{"formula": "bare monoclinic HfO2(001)", "case": "N atom (in C2H6N; bonded to 2 C, and to Hf of the surface) of reacted SiH(NMe2)3 (split into C4H13N2Si (on Hf and O) and C2H6N (on Hf)), coverage 0.95 per nm²", "xc": "r2SCAN ΔSCF on r2SCAN+rVV10 geometries", "remark": "not checked against measurements; the surface is metastable, as it has a lower form; other products may be lower", "N 1s core-level shift relative to N bonded to 2 C and Si in gas-phase SiH(NMe2)3 [eV]": -0.75, "N 1s core-electron binding-energy shift excluding final-state relaxation, relative to N coordinated by 2 C and Si in gas-phase SiH(NMe₂)₃ [eV]": 0.85, "final-state contribution to the N 1s core-level shift vs. N bonded to 2 C and Si in gas-phase SiH(NMe2)3 [eV]": -1.60}
{"formula": "GaN/Si3N4 heterostructure formed on the polar surfaces of GaN", "case": "N atom (bonded to 2 Si at 1.73 to 1.77 Å and 1 Ga at 1.92 Å; 2.5 Å from the defect's centre; 1.2 Å into the amorphous Si3N4 from the interface at the Ga face (0001) of GaN) at an N vacancy (charge -1; 3.4 Å into the amorphous Si3N4 from the interface at the Ga face (0001) of GaN) in a stack", "xc": "PBEsol ΔSCF on HSE06 geometries", "remark": "atoms' shifts narrowly missed their lab check; one small model of the interface", "N 1s core-level shift relative to the same atom in the defect-free structure [eV]": -0.33, "N 1s core-level shift in the initial-state approximation, with respect to the same atom in the absence of the defect [eV]": -0.11, "contribution of final-state screening to the nitrogen 1s XPS shift compared with the same atom without the defect [eV]": -0.22}
{"formula": "gallium mononitride", "case": "cadmium substituting for gallium paired with scandium substituting for gallium, charge -1, atom: N with 2 Ga at 1.88 to 1.89 Å, 1 Sc at 2.01 Å and 1 Cd at 2.18 Å, 2.0 Å from the defect", "xc": "PBEsol ΔSCF on r2SCAN geometries", "remark": "such values missed their lab check", "N 1s core-level binding energy shift from the defect-free crystal [eV]": -1.26}
{"formula": "clean Cu(111)", "case": "N atom (bonded to C and W) of intact adsorbed W(NtBu)2(NMe2)2, coverage 0.67 per nm²", "xc": "r2SCAN ΔSCF on r2SCAN+rVV10 geometries", "remark": "not checked against measurements; a charge-transfer final state, so the main line may lie higher", "core-level N 1s binding-energy shift (relative to N bonded to C and W in gaseous W(NtBu)2(NMe2)2, after adding the adsorbate-free surface's work function) [eV]": 0.10, "final-state (screening) part of the N 1s shift (relative to N bonded to C and W in gaseous W(NtBu)2(NMe2)2, after adding the adsorbate-free surface's work function) [eV]": -1.99}
{"formula": "SiO2(101) (α-cristobalite, single SiOH: 4.9 nm⁻²)", "case": "N atom (in CuH3N2; bonded to 2 H and N; donating an H bond to O) of the adsorbed product of the step O-Cu(hfac)* + N2H4 → O-Cu(NHNH2)* + Hhfac (earlier: Cu(hfac)2 binds at O-H and loses hfac as Hhfac), coverage 0.61 per nm²", "xc": "PBEsol ΔSCF on r2SCAN+rVV10 geometries", "remark": "not checked against measurements; the product may have lower forms", "N 1s core-level shift with respect to N bound to 2 H and another N in gaseous N2H4 [eV]": 0.26}
{"formula": "α-aluminum(III) oxide", "sg": "R-3c", "case": "calcium substituting for aluminum paired with nitrogen substituting for oxygen, charge 0, atom: N with 1 O at 1.60 Å, 3 Al at 1.87 to 1.93 Å and 1 Ca at 2.21 Å, part of the defect", "xc": "PBEsol ΔSCF on r2SCAN geometries", "remark": "such values missed their lab check", "N 1s core-level shift with respect to N_O in the -1 charge state [eV]": 3.89}